{"compound": "Cu3Au-type PtCu3", "method": "r2SCAN", "remark": "doubtful", "average vF [10⁵ m/s]": 5.614}
{"compound": "Ba2MgAu", "space_group": "P4/mmm", "method": "PBEsol", "remark": "doubtful", "average vF [10⁵ m/s]": 3.717}